compound, space group, system, theory, result
MAX-phase CGaTi2, -, "vanadium incorporated on the Ga sublattice, 12.5% V", DFT-HSE06, DOS near EF (about ±0.4 eV) 0.340 states/eV per atom; DOS spin polarization near EF 3.03 %; net μ_spin per cell 3.02 Bohr magnetons; highest spin magnetic moment among all atomic sites 2.444 Bohr magnetons
MoTa7, Pmmm, -, DFT-r2SCAN, DOS near EF (about ±0.4 eV) 1.111 states/eV per atom
Be12Pd, I4/mmm, "neutral missing Be atom (site 2 of 3), 52-atom cell", HSEsol, DOS near EF (about ±0.4 eV) 0.127 states/eV per atom
GaNiSn, F-43m, "neutral O interstitial defect, 24-atom cell", DFT-HSE06, DOS near EF (about ±0.4 eV) 0.326 states/eV per atom
Ca2Ge4Pd3Rh, P-4m2, "Li incorporated on the Pd sublattice (5-fold site), 16.7% Li", vdW-DF3-opt1, DOS near EF (about ±0.4 eV) 0.444 states/eV per atom
HfS2SnTe2, P3m1, "neutral missing S atom (site 1 of 4), 36-atom cell", r2SCAN+D3(BJ), DOS near EF (about ±0.4 eV) 0.388 states/eV per atom
IrNb, P4/mmm, "Cd incorporated on the Ir sublattice, 1 in 16", DFT-HSE06, DOS near EF (about ±0.4 eV) 0.589 states/eV per atom
B2 RuTi, -, "Li incorporated on the Ti sublattice, 1 in 16", r2SCAN+rVV10, DOS near EF (about ±0.4 eV) 0.301 states/eV per atom
NbS6Se2W3, P3m1, "Cl incorporated on the Se sublattice (site 2 of 2), 1 in 8", DFT (LDA), DOS near EF (about ±0.4 eV) 0.297 states/eV per atom
S5Se3TaW3, P3m1, "Nb incorporated on the W sublattice (site 1 of 3), 1 in 9", rVV10, DOS near EF (about ±0.4 eV) 0.289 states/eV per atom
CoNb2Rh, P4/mmm, "neutral missing Nb atom, 32-atom cell", DFT-HSE06, DOS near EF (about ±0.4 eV) 0.666 states/eV per atom
CaCo2In9, P6/mmm, -, vdW-DF3-opt2, DOS near EF (about ±0.4 eV) 0.390 states/eV per atom
ordered HfS1.25Te0.75, Pm, "Sb incorporated on the Te sublattice (site 3 of 3), 1 in 6", rVV10, DOS near EF (about ±0.4 eV) 0.205 states/eV per atom
β1-AlCu3, Fm-3m, "Cd incorporated on the Al sublattice, 1 in 8", r2SCAN+SOC, DOS near EF (about ±0.4 eV) 0.262 states/eV per atom
TiW2MoAl12, Pmm2, "neutral O interstitial, 32-atom cell", DFT-HSE06, DOS near EF (about ±0.4 eV) 0.212 states/eV per atom
Ti2WAl, P4/mmm, "Ga substituting for Al, 1 in 8", vdW-DF3-opt1, DOS near EF (about ±0.4 eV) 0.670 states/eV per atom